First-principles data

Crystal; Space group; Theory; Result
LaMg4Sn2; P42/mnm; r2SCAN; "closest Mg–Sn contact distance 2.90 Å; closest La–Sn contact distance 3.42 Å"
BaO6H4; P1; r2SCAN; "closest O–H contact distance 0.98 Å; nearest-neighbour O–O distance 1.46 Å; closest Ba–O contact distance 2.65 Å"
Sc7S; Cmcm; r2SCAN; "closest Sc–S contact distance 2.70 Å; nearest-neighbour Sc–Sc distance 3.04 Å"
Sc3MnGa3; C2/m; r2SCAN; "closest Mn–Ga contact distance 2.45 Å; nearest-neighbour Ga–Ga distance 2.53 Å; closest Sc–Ga contact distance 2.85 Å"
Ti4Cr2C3As3; C2/c; r2SCAN; "closest Cr–C contact distance 2.09 Å; closest Ti–C contact distance 2.15 Å; closest Cr–As contact distance 2.57 Å"
Rb2SeOF4; Cmcm; r2SCAN; "closest Se–O contact distance 1.61 Å; closest Se–F contact distance 1.99 Å; closest Rb–F contact distance 2.77 Å"
Mo4Co3; P6/mmm; r2SCAN; "nearest-neighbour Mo–Mo distance 2.36 Å; nearest-neighbour Co–Co distance 2.37 Å"
Ta2FeSi2; C2/m; r2SCAN; "closest Fe–Si contact distance 2.18 Å; closest Ta–Si contact distance 2.58 Å"